Computed values

## cobalt monogermanide (R-3m, No. 166)
rSCAN results
magnetic moment: 0.3 μB per atom

## ordered Hf1.5Zr1.5C2 (P3m1, No. 156), lattice parameters set to Hf3Ti3C4 values
PBE results
near-Fermi-level density of states (DOS, window half-width ≈ 0.2 eV): 0.184 states/eV per atom